DFT results

With vdW-DF-cx, we obtain for SnCl$_{4}$ in P2/c a calculated bandgap energy of 1.97 eV.
Calculations on ordered ZnS$_{0.75}$Se$_{0.25}$ in P3m1 with GW (G0W0 from PBEsol) yield a calculated bandgap energy of 2.64 eV.
Calculations on villiaumite (NaF) (-0.75% equibiaxial strain in (111)) with GW (G0W0 from PBE) yield a calculated bandgap energy of 10.69 eV. Experiment gives unstrained NaF (Fm-3m) a band gap of 11.0 eV.
Calculations on R-phase BiFeO$_{3}$ (-2.25% biaxial strain parallel to (0001), zero out-of-plane strain) with HSE06 yield a calculated bandgap energy of 3.32 eV.
Calculations on Sn2C in Imma with PBE yield a calculated bandgap energy of 0.00 eV.
With PBEsol, we obtain for NaAgCl$_{2}$ in P$\bar{3}$m1 a calculated bandgap energy of 1.48 eV.
With r2SCAN, we obtain for Zn$_{4}$ZrSb$_{2}$As$_{2}$ in P4/mmm (+1.5% equibiaxial strain in (001)) a calculated bandgap energy of 0.00 eV.
With LAK, we obtain for ordered Pb$_{3}$P$_{0.5}$As$_{1.5}$ in R$\bar{3}$m (+0.5% equibiaxial strain in (0001)) a calculated bandgap energy of 0.00 eV.